First-principles data

LaNi2Ga in R-3m | HSEsol | density of states within about 0.2 eV of the Fermi level 0.574 states/eV per atom | mean Fermi velocity 5.094 10⁵ m/s
tetragonal Cr8Rh in I4/mmm | OFR2 | density of states within about 0.2 eV of the Fermi level 1.000 states/eV per atom
Co2AlSi, film, in (110) orientation,, ≈8-Å-thick layer with the outermost Al substituted by Zn, indices in the ordered crystal's lattice basis | GGA-PBEsol | density of states within about 0.2 eV of the Fermi level 0.712 states/eV per atom | spin polarisation near the Fermi level -12.67 % | largest spin moment on one atom 0.519 μB
rhombohedral PdNi3(11-20) surface in R-3m, 5.1 Å thick film | HSE06 | density of states within about 0.2 eV of the Fermi level 0.192 states/eV per atom | spin polarisation near the Fermi level 32.92 % | largest spin moment on one atom 1.131 μB
tetragonal Zr2N(110) surface in I41/amd, 7.9 Å thick film | r²SCAN | density of states within about 0.2 eV of the Fermi level 0.734 states/eV per atom
cobalt diselenide (CoSe2), film, in (100) orientation,, thickness ≈ 9 Å, S substituted for the outermost Se | r²SCAN | density of states within about 0.2 eV of the Fermi level 0.705 states/eV per atom
hexagonal MoPt5(10-10) surface in P-62m, 8.3 Å thick film | GGA-PBEsol | density of states within about 0.2 eV of the Fermi level 1.201 states/eV per atom
trigonal PtAg2(10-11) surface in P-3m1, 11.4 Å thick film | BLYP | density of states within about 0.2 eV of the Fermi level 0.393 states/eV per atom
LuNiAl2 in Cmcm, (001) surface, 10.2 Å film | r2SCAN+rVV10 | density of states within about 0.2 eV of the Fermi level 0.528 states/eV per atom
trigonal TaVN(11-20) surface in P3m1, 7.5 Å thick film | r2SCAN+SOC | density of states within about 0.2 eV of the Fermi level 0.719 states/eV per atom
rhombohedral Ge5Si4C(11-20) surface in R3m, 5.7 Å thick film | r²SCAN | density of states within about 0.2 eV of the Fermi level 0.215 states/eV per atom
PdNiF2 in R-3m | r²SCAN | density of states within about 0.2 eV of the Fermi level 0.722 states/eV per atom | mean Fermi velocity 2.004 10⁵ m/s | spin polarisation near the Fermi level 2.74 % | largest spin moment on one atom 1.561 μB
Hf5TaC6 in C2/m, (010) surface, 4.9 Å film | HSE06 | density of states within about 0.2 eV of the Fermi level 0.327 states/eV per atom
tetragonal YPt2Cu(100) surface in I4/mmm, 8.2 Å thick film | r2SCAN+SOC | density of states within about 0.2 eV of the Fermi level 0.421 states/eV per atom
monoclinic Au3Sn2Sb(001) surface in C2/c, 9.5 Å thick film | r²SCAN (remark: doubtful) | density of states within about 0.2 eV of the Fermi level 0.358 states/eV per atom
Sc3CoCu2 in Cmmm, (010) surface, 20.2 Å film | LDA | density of states within about 0.2 eV of the Fermi level 0.748 states/eV per atom | largest spin moment on one atom 0.000 μB